Calculated properties

According to PBE0, the complex formed by an interstitial H atom and a Ca vacancy defect in fluorite calcium difluoride (remark: the host may rearrange around v_Ca–H_i(+1); the host may rearrange around v_Ca(0)) has an association energy for (Vac_Ca–H_i)• formed from Vac_Ca× + H_i• (positive means attraction) of 1.35 eV. At the HSE06 level, the complex formed by an O vacancy defect and an Al substitutional on Zr in monoclinic zirconium oxide [No. 14] (remark: the host may rearrange around Al_Zr(+1)) shows an association energy for Fermi level at the host's own trapped hole's level (positive means attraction) of 0.61 eV.